Calculated properties

(100) Ba2ThAg2Se5 surface in No. 12, t_film = 19.0 Å / vdW-DF2 / computed smallest direct gap 1.105 eV
(100) VPd5Au2 surface in No. 139, t_film = 5.9 Å / DFT-HSE06 (remark: doubtful) / work function 4.8 eV
(11-20) ScNbC2 surface in No. 194, t_film = 6.4 Å / DFT-r2SCAN / mean distance to the nearest neighbour 2.008 Å / distance between the film's outermost nuclei 4.904 Å / shortest distance between two atoms 1.585 Å
Au2Cu in No. 139, nickel atom occupying a gold lattice site, 1 in every 18 substituted / DFT (LDA) (remark: doubtful: it includes the strain energy of another functional's geometry) / substitution energy 0.3 eV
Zr4RhCo in I422, neutral H interstitial, 24-atom cell, from the pure elements / PET-OMat-S (machine-learned potential) / formation energy -0.7 eV
AlB2-type ScB2, potassium atom occupying a scandium lattice site, 1 in every 8 substituted / AM05 (remark: doubtful: it includes the strain energy of another functional's geometry) / substitution energy 7.4 eV
Mg2SeTe in No. 160 / DFT-HSE06 / volume 30 Å³/atom
Na2ZnSnS4 in No. 121 / DFT-r2SCAN / shear modulus (Hill average) 8.88 GPa / Young's modulus (Hill average) 24.88 GPa / elastic constant C11 48.78 GPa / elastic constant C12 43.72 GPa / elastic constant C13 30.26 GPa / elastic constant C33 70.57 GPa
ZrSn3S6Te2 in No. 8, bromine atom occupying a sulfur lattice site (site 2 of 4), 1 in every 12 substituted / PET-OMat-S (machine-learned potential) / substitution energy -0.6 eV
(110) ZrPtPdIn surface in No. 216, t_film = 6.9 Å / DFT-HSE06 / density of states within about 0.2 eV of the Fermi level 0.380 states/eV per atom
CaV2O6 in C2/c / DFT-HSE06 / computed band gap 4.8 eV
LiNbO2 in No. 194, aluminum atom occupying a lithium lattice site, 1 in every 8 substituted / DFT-HSE06 / computed widest gap near the Fermi level 1.827 eV / computed gap between filled and empty levels 0.000 eV
(101) ScNi2Cu4 surface in No. 139, t_film = 3.7 Å / DFT (LDA) (remark: doubtful: it includes the strain energy of another functional's geometry) / surface energy 2.2 J/m2
SrNiH6 in No. 166 / HSEsol+SOC / electron effective mass 0.40 m_e
(11-20) Na2Li2CaBi2 surface in No. 166, t_film = 12.3 Å / MS0 / ionization potential 3.8 eV
GeO in No. 44, two-dimensional (2D) nanosheet, 2-layer stack / r2SCAN+rVV10 / electron affinity 3.1 eV
(110) Sc4ZrAg5 surface in No. 123, t_film = 9.5 Å / DFT-r2SCAN / surface energy 1.2 J/m2
CaYNi2As2 in No. 164, sodium atom occupying a calcium lattice site, 1 in every 4 substituted / r2SCAN+SOC / substitution energy 1.8 eV
Sc2Pd in No. 227, lanthanum atom occupying a scandium lattice site (14-fold site), 1 in every 16 substituted / DFT-r2SCAN / lattice constant a 12.55 Å / mean distance from the doped site to its 2 nearest neighbours 2.955 Å / change in volume per atom 2.441 %
C15 TiCr2, yttrium atom occupying a titanium lattice site, 1 in every 8 substituted / DFT-r2SCAN / lattice constant a 6.889 Å / mean distance from the doped site to its 16 nearest neighbours 2.938 Å / change in volume per atom 2.923 %
(001) RhGa4 surface in No. 114, t_film = 13.0 Å / optB88-vdW / density of states within about 0.2 eV of the Fermi level 0.305 states/eV per atom
ScNi6P4 in No. 187 / DFT-HSE06 / density of states within about 0.4 eV of the Fermi level 0.303 states/eV per atom
CaSnAs2O8 in No. 12, neutral oxygen vacancy (site 3 of 3), 48-atom simulation cell, with respect to the elemental phases / DFT-r2SCAN / formation energy 3.2 eV
Nb2FePtSn2 in No. 122, neutral niobium vacancy, 24-atom simulation cell / r2SCAN+rVV10 / net spin moment of the cell 5 μB / largest spin moment on one atom 2.160 μB